Formula & Case & Theory & Remark & Total electron-impact ionization cross section at 8 eV [Å²] & Total electron-impact ionization cross section at 10 eV [Å²] & Total electron-impact ionization cross section at 12 eV [Å²] & Total electron-impact ionization cross section at 15 eV [Å²] & Total electron-impact ionization cross section at 20 eV [Å²] & Total electron-impact ionization cross section at 30 eV [Å²] \\
\hline
gaseous Ru(Me-amd)(CO)2 & name: dicarbonyl(N,N'-dimethylacetamidinato)ruthenium & binary-encounter-Bethe (BEB) theory on Hartree-Fock orbitals with an ωB97M-V threshold & not checked against measurements; Hartree-Fock's electronic state may differ from DFT's & 0.143 & 0.580 & 1.44 & 3.29 & 7.68 & 15.2 \\
gaseous Au(CO) & name: carbonylgold & binary-encounter-Bethe (BEB) theory on Hartree-Fock orbitals with an ωB97M-V threshold & not checked against measurements; Hartree-Fock's electronic state may differ from DFT's & 0.0526 & 0.397 & 0.717 & 1.59 & 3.18 & 5.66 \\
gaseous Si(NH2) & name: amidosilicon & binary-encounter-Bethe (BEB) theory on Hartree-Fock orbitals with an ωB97M-V threshold & not checked against measurements & 0.391 & 0.942 & 1.55 & 2.66 & 4.03 & 5.73 \\
gaseous ScF & name: scandium monofluoride & binary-encounter-Bethe (BEB) theory on Hartree-Fock orbitals with an ωB97M-V threshold & not checked against measurements; its ionization threshold is unsure; Hartree-Fock's electronic state may differ from DFT's; spin-contaminated & 0.619 & 1.39 & 2.00 & 2.62 & 3.52 & 4.49 \\
gaseous Al(SiH3)Cl & name: chloro(silyl)aluminium & binary-encounter-Bethe (BEB) theory on Hartree-Fock orbitals with an ωB97M-V threshold & not checked against measurements & 0.109 & 0.558 & 1.07 & 2.68 & 5.60 & 9.06 \\
gaseous Sn(NH2)3 & name: triamidotin & binary-encounter-Bethe (BEB) theory on Hartree-Fock orbitals with an ωB97M-V threshold & not checked against measurements & 0.0608 & 0.352 & 0.950 & 2.28 & 4.73 & 8.21 \\
gaseous Co2(CO)8 & name: dicobalt octacarbonyl & binary-encounter-Bethe (BEB) theory on Hartree-Fock orbitals with an ωB97M-V threshold & not checked against measurements; its ionization threshold is unsure; Hartree-Fock's electronic state may differ from DFT's & 0.0613 & 0.395 & 0.811 & 1.64 & 4.19 & 11.7 \\
gaseous GaH(OiPr) & name: hydrido(isopropoxo)gallium & binary-encounter-Bethe (BEB) theory on Hartree-Fock orbitals with an ωB97M-V threshold & not checked against measurements & 0.0216 & 0.295 & 0.601 & 1.62 & 4.29 & 8.29 \\
gaseous Mo(CO)2(PMe3) & name: dicarbonyl(trimethylphosphine)molybdenum & binary-encounter-Bethe (BEB) theory on Hartree-Fock orbitals with an ωB97M-V threshold & not checked against measurements; Hartree-Fock's electronic state may differ from DFT's & 0.712 & 2.15 & 3.51 & 5.65 & 10.6 & 17.9 \\